Sr5CaAs4P2 in Amm2, orthorhombic by MACE-MPA-0 (machine-learned potential) => formation energy per atom -1.08 eV/atom
Y4HfRh5 in P4/mmm, (110) surface, 7.0 Å film by r2SCAN => WF 3.70 eV
Pt4AuCu in P4/mmm, (110) surface, 7.8 Å film by vdW-DF3-opt2 (remark: doubtful: it includes the strain energy of another functional's geometry) => surface energy σ 2.01 J/m^2
magnesium platinum silicide (Mg4PtSi2) in R-3m, rhombohedral, (11-20) surface plane, film thickness 11.0 Å by PBEsol => density of states N(E) averaged over approximately E_F ± 0.2 eV 0.452 states/eV per atom